First-principles data

Compound; Symmetry; Theory; Result
Ga2SeS2; Cc; DFT (r2SCAN); "average volume of gallium atoms by Bader partitioning 13.3 Å^3; average volume of selenium atoms by Bader partitioning 31.4 Å^3; average volume of sulfur atoms by Bader partitioning 29.3 Å^3"
In2Ta3Te6; R32; r2SCAN+rVV10; "partial DOS of In 5s states at EF per eV and In atom 0.046; partial DOS of In 5p states at EF per eV and In atom 0.15; partial DOS of Ta 5d states at EF per eV and Ta atom 0.96; partial DOS of Te 5s states at EF per eV and Te atom 0.008; partial DOS of Te 5p states at EF per eV and Te atom 0.083"
Ba2PdP3; P21/c, No. 14; r2SCAN+rVV10; "partial DOS of Ba 5d states at EF per eV and Ba atom 0.27; partial DOS of Pd 4d states at EF per eV and Pd atom 0.32; partial DOS of P 3p states at EF per eV and P atom 0.45"
FrFe(CO3)2; R-3; r2SCAN+U; "n-type DOS effective mass 13 m_e; conduction-band effective DOS at 300 K 1.1e+21 per cm³; energy difference from the first conduction band to the next with the same spin 0.04 eV; effective mass of a hole (m*h) 5.3 m_e; valence-band density-of-states effective mass 7.1 m_e; effective valence band density of states (300 K) 4.7e+20 per cm³"
Y4MgS5; I4/m, No. 87; DFT (r2SCAN); "unscreened plasma frequency 4.15 eV; rms Fermi velocity ⟨v_F²⟩^(1/2) 6.29 ×10⁵ m/s; ρλ 19.5 ×10⁻¹⁶ Ω m²; smallest intraband plasma frequency 3.54 eV; plasma frequency along the direction where it is highest 5.16 eV; ρ0λ along the best axis 13.6 ×10⁻¹⁶ Ω m²"
Na6OCl4; R-3c, No. 167; DFT (r2SCAN); "O quadrupolar coupling constant CQ (absolute value) 1.10 MHz; highest pure quadrupole resonance frequency of oxygen 0.329 MHz"
Ba2CeSbO6; C2/m, No. 12; r2SCAN+U; "effective electron mass at 7° to the a* axis 2.0 m_e; me* at 7° from c 3.3 m_e; effective mass of electrons along the crystallographic b axis 3.5 m_e"
Ba2CrNpS6; C2/m; DFT (r2SCAN); "energy above the convex hull 61 meV/atom; atomisation energy per atom 4.76 eV/atom; D_calc 5.20 g cm⁻³; heat of formation with spin-orbit effects included -1.804 eV/atom"